First-principles data

According to HSE06-D3(BJ)//r2SCAN+rVV10 with a ωB97M-V cluster correction, the etch step (*O)2SiF2 + COF2(g) → (*O)SiF3 + *OCOF (COF2 breaking the Si-O back bond) on low-quartz SiO2 (0001) surface covered with geminal silanols at 9.7 OH groups per nm² (1.44 nm² slab model) (remark: r2SCAN+rVV10 missed its lab check on barriers) has an activation barrier (from the adsorbed state) of 2.75 eV, a transition-state energy (relative to the separated reactants) of 2.39 eV, a reverse barrier of 1.64 eV and an overall barrier (largest rise from any state to a later one) of 2.75 eV. At the RPBE//r2SCAN+rVV10 level, the etch step (*Si)Ge(OH)3 + HCl(g) → *SiH + GeCl(OH)3(g) (HCl breaking the last Ge-Si back bond) on Si(111), with one H on each top Si atom (1.15 nm² cell) (remark: r2SCAN+rVV10 missed its lab check on barriers) shows an activation barrier (from the adsorbed state) of 1.89 eV, a transition-state energy (relative to the separated reactants) of 1.75 eV and a reverse barrier (from the adsorbed products) of 2.06 eV.